At the PBEsol level, Co2NiCu [R3m] (+0.8% biaxial strain in the (10-10) plane) shows an atomic volume of 10.7 Å³ per atom.
At the HSE06@PBE level, tetragonal bismuth(III) oxychloride [P4/nmm] (at 6 GPa) (remark: doubtful: the step to a band edge, which was taken from another method's bands, may not hold here) shows a calculated bandgap energy of 3.77 eV. In the lab, BiOCl (P4/nmm) at ambient pressure shows a band gap of 3.2 eV (approximate value).
According to PBE, yttrium orthoscandate (YScO3) [P63/mmc] (+3% biaxial strain in the (0001) plane) has an atomic volume of 14.2 Å³ per atom.
At the PBEsol level, ordered PtGe0.5Si0.5 [Pmn21] (+0.75% uniaxial strain along [010]) shows a cell length a of 3.614 Å, a b-axis lattice constant of 5.748 Å, a c-axis lattice parameter of 5.992 Å, a density of 13.10 g/cm³, an average nearest-neighbor distance ⟨dNN⟩ of 2.462 Å and a shortest Ge–X distance (X in the first shell) of 2.501 Å.